First-principles data

Compound  Symmetry  Functional  Largest atomic magnetic moment [Bohr magnetons]  Saturation magnetisation μ_0M_s [T]  E(lowest non-FM order) − E(FM) [meV per magnetic atom]
VRe2O9  P4/ncc, tetragonal  r2SCAN+rVV10  0.67  0.00  -13